First-principles data

| Crystal | Case | Functional | Remark | Result |
|---|---|---|---|---|
| (101) surface of α-cristobalite SiO₂ with a single-silanol density of 4.9 nm⁻² | N atom (in C8H19MoN2; bonded to C and Mo; accepting an H bond from O; one of 2 alike) of the adsorbed product of the step O-Mo(NtBu)2(NMe2)* → O-MoH(NtBu)2* + MeN=CH2 (earlier: Mo(NtBu)2(NMe2)2 binds at O-H and loses NMe2 as HNMe2), coverage 0.61 per nm² | PBEsol ΔSCF on r2SCAN+rVV10 geometries | not checked against measurements; the product may have lower forms | core-level N 1s binding-energy shift (relative to N bonded to C and Mo in gaseous Mo(NtBu)2(NMe2)2) 0.83 eV |
| bare C54-TiSi2(001) | N atom (bonded to 2 C and Hf) of intact adsorbed HfCp(NMe2)3, coverage 0.64 per nm² | PBEsol ΔSCF on r2SCAN+rVV10 geometries | not checked against measurements; the thin slab distorts; the surface is metastable, as it has a lower form; partly dissociated, with a bond stretched by over 18%; the hole is probably overscreened in this small cell; a charge-transfer final state, so the main line may lie higher | N 1s binding energy shift with respect to N bound to 2 C and one Hf in gaseous CpHf(NMe2)3 after addition of the adsorbate-free surface's work function -1.06 eV |
| clean Ru(0001) surface | N atom (bonded to 2 H and C, and to Ru of the surface) of intact adsorbed tBuNH2, coverage 0.99 per nm² | PBEsol ΔSCF on r2SCAN+rVV10 geometries | not checked against measurements | core-level N 1s binding-energy shift (relative to N bonded to 2 H and C in gaseous tBuNH2, after adding the adsorbate-free surface's work function) 0.11 eV |
| clean GaN(10-10) | N atom (in C2H6N; bonded to 2 C, and to 2 Ga of the surface) of the adsorbed product of the step Hf(NMe2)4 → Hf(NMe2)3* + NMe2*, coverage 1.01 per nm² | PBEsol ΔSCF on r2SCAN+rVV10 geometries | not checked against measurements; the product may have lower forms | core-level shift (CLS) of N 1s referenced to the N atom with 2 C and one Hf as nearest neighbors in an isolated Hf(NMe2)4 molecule 0.39 eV |
| (-111)-oriented monoclinic HfO₂ after surface hydroxylation (2.3 × 10¹⁴ terminal and 2.3 × 10¹⁴ bridging OH groups/cm²) | N atom (bonded to N and O) of intact adsorbed N2O, coverage 0.76 per nm² | r2SCAN ΔSCF on r2SCAN+rVV10 geometries | not checked against measurements; less sure, as electrons probably drifted into a level that the hole pulls down | core-level N 1s binding-energy shift (relative to N bonded to N and O in gaseous N2O) -1.58 eV; final-state (screening) part of the N 1s shift (relative to N bonded to N and O in gaseous N2O) -2.05 eV |
| β-Si₃N₄ | Si-site B paired with a Si antisite on the N site (B_Si–Si_N), charge +2, on the N site with 3 Si at 1.73 Å, atom: N with 1 B at 1.44 Å and 2 Si at 1.77 Å, 1.4 Å from the defect | HSE06 ΔSCF on r2SCAN geometries | such values missed their lab check | ΔE_B(N 1s) relative to the same site in the perfect lattice 1.44 eV; N 1s XPS chemical shift vs. the mean of all nitrogen sites in the defect-free crystal 1.54 eV |
| AlN | Al-site Y (Y_Al), charge 0, atom: N with 3 Al at 1.85 to 1.86 Å and 1 Y at 2.16 Å, 2.2 Å from the defect | HSE06 ΔSCF on r2SCAN geometries | such values missed their lab check | ΔBE(N 1s) vs. defect-free bulk -0.58 eV |
| pristine p(2×2)-reconstructed Si(100) with buckled dimers | N atom (in C2H6N; bonded to 2 C, and to Si of the surface) of the adsorbed product of the step HfCp(NMe2)3 → Hf(C5H5)(NMe2)2* + NMe2*, coverage 0.85 per nm² | PBEsol ΔSCF on r2SCAN+rVV10 geometries | not checked against measurements; the product may have lower forms | BE(N 1s) − BE(N 1s of N bound to 2 C and one Hf in gas-phase HfCp(NMe2)3) 0.03 eV |
| corundum (Al₂O₃) | O-site N paired with a vacancy on the O sublattice (N_O–V_O), charge +1, atom: N with 4 Al at 1.84 to 1.93 Å, part of the defect | HSE06 ΔSCF on r2SCAN geometries | such values missed their lab check | N 1s core-level shift with respect to N_O in the -1 charge state 1.54 eV |
| O-terminated TiN(111) (1 ML of O on the sites of the next N layer, with H on one third of the O atoms) | N atom (in C6H16N, which has no bond to the surface; bonded to H and 3 C; donating an H bond to O) of reacted NEt3 (turned into C6H16N (with H from the slab, with no bond to the surface)), coverage 1.08 per nm² | r2SCAN ΔSCF on r2SCAN+rVV10 geometries | not checked against measurements; an idealized termination; other products may be lower; the hole is probably overscreened in this small cell; a charge-transfer final state, so the main line may lie higher | core-level N 1s binding-energy shift (relative to N bonded to 3 C in gaseous NEt3, after adding the adsorbate-free surface's work function) 2.09 eV; final-state (screening) part of the N 1s shift (relative to N bonded to 3 C in gaseous NEt3, after adding the adsorbate-free surface's work function) -1.41 eV |
| Si₃N₄/Al₀.₂₅Ga₀.₇₅N (polar faces) | N atom (bonded to 3 Ga at 1.87 to 1.88 Å; 3.6 Å from the defect's centre; 0.8 Å into the Al0.25Ga0.75N from the interface at the N face (000-1) of Al0.25Ga0.75N) at a Si dangling bond (backed by three N) (charge 0; spin moment 1 μB; 1.0 Å into the amorphous Si3N4 from the interface at the N face (000-1) of Al0.25Ga0.75N) in a stack | HSE06 ΔSCF | atoms' shifts narrowly missed their lab check; one small model of the interface; the mean of any spin-split line | N 1s core-level shift relative to the same atom in the defect-free structure 0.00 eV |
| SiO2 on Si3N4 (model 2) | N atom (bonded to 1 H at 1.01 Å and 3 Si at 1.77 to 2.02 Å; 2.6 Å from the defect's centre; 3.0 Å into the amorphous Si3N4 from the interface) at an N dangling bond (backed by two Si) (charge -1; 1.3 Å into the amorphous Si3N4 from the interface) in a stack | HSE06 ΔSCF | atoms' shifts narrowly missed their lab check; one small model of the interface | N 1s core-level shift relative to the same atom in the defect-free structure -0.31 eV |
| clean Mo(110) surface | N atom (bonded to 2 H and C, and to Mo of the surface) of intact adsorbed aniline, coverage 0.89 per nm² | PBEsol ΔSCF on r2SCAN+rVV10 geometries | not checked against measurements | core-level N 1s binding-energy shift (relative to N bonded to 2 H and C in gaseous aniline, after adding the adsorbate-free surface's work function) -0.05 eV |
| Al₀.₂₅Ga₀.₇₅N(0001)–Al₂O₃ interface structure | N atom (bonded to 1 Al at 1.91 Å and 3 Ga at 1.95 to 2.11 Å; 3.1 Å from the defect's centre; 6.2 Å into the Al0.25Ga0.75N from the interface at the N face (000-1) of Al0.25Ga0.75N) at an N vacancy (charge -1; 6.1 Å into the Al0.25Ga0.75N from the interface at the N face (000-1) of Al0.25Ga0.75N) in a stack | r2SCAN ΔSCF on HSE06 geometries | atoms' shifts narrowly missed their lab check; one small model of the interface; the glass has partly ordered | N 1s XPS chemical shift relative to the average binding energy inside defect-free Al₀.₂₅Ga₀.₇₅N -0.45 eV |
| ZnO | O-site N paired with H at an interstitial site (N_O–Hᵢ), charge 0, atom: N with 1 H at 1.03 Å and 4 Zn at 2.02 to 2.03 Å, part of the defect | HSE06 ΔSCF on r2SCAN geometries | such values missed their lab check | N 1s core-level shift with respect to N_O in the -1 charge state 2.17 eV |
| Al₀.₂₅Ga₀.₇₅N grown pseudomorphically on GaN(0001) | N atom (bonded to 4 Ga at 1.94 to 1.96 Å; 6.2 Å into the GaN from the interface at the N face (000-1) of GaN) in a stack | PBEsol ΔSCF on HSE06 geometries | atoms' shifts narrowly missed their lab check; one small model of the interface; the alloy is an ordered stand-in | N 1s chemical shift from the average binding energy in the bulk-like region of the GaN 0.00 eV; initial-state N 1s binding-energy shift with respect to the average line position in the GaN interior 0.00 eV; final-state (relaxation) component of the N 1s chemical shift referenced to the mean peak position inside the GaN 0.00 eV |